Calculated properties

According to r2SCAN, Ir5Zn2AlB2 in No. 127 has a formation energy of -0.41 eV per atom.
At the r2SCAN+rVV10 level, Na2SrNpBr8 in No. 10 shows an energy above hull of 59 meV/atom, a cohesive energy of 3.57 eV/atom, a density of 4.18 g/cm³ and a formation energy with spin-orbit coupling of -1.836 eV/atom.